Calculated properties

wurtzite AlN (P63mc), Zn on Al's site next to Zr on Al's site, charge +1, spin 1/2, about Cs symmetry, nucleus: N with 4 Al at 1.89 Å, 2.92 Å from the atom with the most spin, mean of 2 alike | DD-PBE0 on HSE06 geometries | ¹⁴N isotropic hyperfine coupling constant: 2.56 MHz | ¹⁴N dipolar HFCC A_dip (A∥ = A_iso + 2A_dip): 2.60 MHz | C_Q(¹⁴N): 0.29 MHz | spin-up minus spin-down electron count in the atom's Voronoi cell: 0.046 electrons
GaN, B replacing Ga complexed with a native Ga interstitial, charge 0, spin 1/2, about Cs symmetry, nucleus: N with 4 Ga at 1.94 to 1.95 Å, 3.74 Å from the atom with the most spin, mean of 2 alike | DD-PBE0 on HSE06 geometries | ¹⁴N isotropic hyperfine coupling constant: 9.63 MHz | ¹⁴N dipolar HFCC A_dip (A∥ = A_iso + 2A_dip): 1.36 MHz | C_Q(¹⁴N): 0.46 MHz | spin-up minus spin-down electron count in the atom's Voronoi cell: 0.027 electrons
hexagonal BN, C replacing B complexed with the N vacancy, at the measured lattice, charge -1, spin 1/2, about C1 symmetry, nucleus: N with 2 B at 1.47 to 1.56 Å and 1 C at 1.60 Å, 1.6 Å from the atom with the most spin | hybrid DFT (HSE06) (remark: this charge is never the stable one) | ¹⁴N isotropic hyperfine coupling constant: -2.85 MHz | ¹⁴N dipolar HFCC A_dip (A∥ = A_iso + 2A_dip): 3.18 MHz | C_Q(¹⁴N): 3.44 MHz | η_EFG: 0.21 | spin-up minus spin-down electron count in the atom's Voronoi cell: 0.044 electrons | integrated s spin density inside the atomic PAW sphere: -0.001 electrons